DFT results

At the r2SCAN level, Cs2RbCdF6 (Fm-3m) shows a spin wave stiffness of 782 meV Å² and an exchange stiffness of 1.5 pJ/m. According to r2SCAN, MnPaReO6 (P-31c) has a spin wave stiffness of 203 meV Å² and an exchange stiffness of 2.1 pJ/m. According to r2SCAN, La2Mg4CoPt (Amm2) has a spin wave stiffness of 674 meV Å² and an exchange stiffness of 1.9 pJ/m. At the r2SCAN level, RbReCl6 (C2/c) shows a spin wave stiffness of 328 meV Å² and an exchange stiffness of 1.3 pJ/m.